Simulation summary

Q: What does r2SCAN give for BaScSn(100) surface (space group P4/nmm, tetragonal) (9.9 Å film)?
A: The surface energy γ is 0.79 J m⁻².

Task: estimate the r2SCAN+rVV10 result for a neutral silicon antisite on the titanium site (Si_Ti) in TiSiO4 (space group F-43m, cubic) (24-atom cell, from the pure elements) (remark: doubtful: it includes the strain energy of another functional's geometry).
Answer: E_form 1.11 eV